DFT results

Q: What does MACE-MPA-0 (machine-learned potential) give for lead metatantalate (P-31m) (remark: without LO-TO splitting)?
A: The highest optical phonon frequency at Γ is 729 cm-1.

Task: estimate the DFT-PBEsol result for TaCrIr6 intermetallic (P4/mmm).
Answer: V/N 14.1 Å³/atom